Simulation summary

crystal; space group; system; theory; result
trigonal InGa₂Sb₃ (indium gallium antimonide); P3m1; (112̄0) face, 6.6 Å thick; DFT (PBEsol); electron affinity (EA) 4.60 eV
(112̄0)-oriented trigonal ordered Cd₀.₅Hg₀.₅S₀.₅Se₀.₅ surface; P3m1; 6.4 Å thick; DFT-LDA; theoretical band gap E_g 1.69 eV
monoclinic ordered RbSn₂Cl₂.₅Br₂.₅; Cm; -; HSE06@PBE; theoretical band gap E_g 3.68 eV
monoclinic ordered Si₂.₅Ge₀.₅C₂; Cm; B-for-Si substitution (B_Si) (site 3 of 5), 1 of 15 replaced; DFT (PBEsol); substitution energy 0.07 eV